First-principles data

| crystal | symmetry | theory | calculated energy band gap [eV] |
|---|---|---|---|
| In2Mn4HgTe4O24 | P-1 | r2SCAN+U | 2.46 |
| Ca2Bi2O7 | Imma | hybrid DFT (HSE06) | 1.90 |
| Ti2GeO6 | Ibam | HSEsol | 5.67 |
| Hg3Pd2Ir3Te6 | Cmcm | DFT (r2SCAN) | 0.00 |
| Ba2MgHgP2F2 | P-4m2 | hybrid DFT (HSE06) | 1.67 |
| LaSrSiO3N | Pnma | hybrid DFT (HSE06) | 4.31 |
| Cs2Cu2TiSiO6 | P2/c | r2SCAN+rVV10 | 1.52 |
| Ga3Cs3Te2S4 | C2/c | hybrid DFT (HSE06) | 2.84 |